DFT results

With DFT-HSE06, we obtain for a neutral Si interstitial in Ge10SiC (space group Cm) (36-atom cell, from the pure elements) (remark: doubtful: it includes the strain energy of another functional's geometry) a defect formation energy of 0.72 eV.
With DFT (LDA), we obtain for a (111)-oriented Al1 Y3 surface (space group Pm-3m, No. 221) (5.4 Å film) (remark: doubtful: it includes the strain energy of another functional's geometry) a surface energy of 1.16 J/m².
With DFT-PBEsol, we obtain for the (110) surface of BaAu2 (space group I41/amd) (7.8 Å film) (remark: doubtful: the k-mesh, or the interpolation on it, may be too coarse) a density of states within about 0.2 eV of the Fermi level of 0.327 states/eV per atom.
Calculations on a substitutional Ru impurity at the In site in In1 Sb1 (1 in 16) with DFT-r2SCAN (remark: doubtful) yield a substitution energy of 2.13 eV.